Calculated properties

When the (011) surface plane of Hg7In32TcSe24 (P1) is calculated with r2SCAN+rVV10, the surface energy per unit area is 0.41 J m-2.
When the (0001) ScIn$_{2}$S$_{4}$ surface (R$\bar{3}$m, rhombohedral) is calculated with rev-vdW-DF2, the surface energy per unit area is 0.14 J m-2.
We ran r2SCAN+rVV10 on the (1 0 0) Hf$_{3}$Se$_{4}$ surface (I4$_{1}$32, cubic) (remark: perhaps lowered by a distortion) and found that its surface energy per unit area is 0.61 J m-2.
When the (100) surface of MnNi2 (I41/amd) is calculated with r²SCAN, the surface energy per unit area is 2.28 J m-2.